Computed values

crystal  symmetry  system  functional  remark  result  expt.
alpha-FeSO4  Cmcm  -2.4% uniaxial strain along [100]  MACE-MPA-0 (machine-learned potential)  -  strain energy per atom 1.941 meV/atom; σ_uniaxial (tensile > 0) -2.063 GPa  -
monoclinic ordered AlP0.5As0.5  C2  -  GFN1-xTB (tight binding)  -  θ_D from the mean sound velocity 391.6 K  -
MoGeSi  I4mm  -3% biaxial strain in the (001) plane  PET-OMAD-S (machine-learned potential)  -  cell volume per atom 13 Å³/atom  -
orthorhombic ordered Sn0.5Ge0.5O2  Pnc2  (001) in-plane biaxial strain of +3%  revTPSS  -  electron effective mass 0.15 m₀  -
cubic strontium hafnate  Pm-3m  -  WC  -  cell volume per atom 14 Å³/atom  -
ScSbSTe2  -  sheet  GGA-PBEsol  doubtful  ionization potential 4.4 eV  -
trigonal ordered ZnS0.25Se0.5Te0.25  P3m1  (0001) in-plane biaxial strain of +0.8%  r²SCAN  -  electron effective mass 0.15 m₀  -
orthorhombic manganese sulfate  Cmcm  AFM, alternating (001) planes  WC  -  highest spin magnetic moment among all atomic sites 4.406 μ_B  MnSO4 (orthorhombic, Cmcm): ordered moment = 4.8 μB (for Mn, 4.2 K)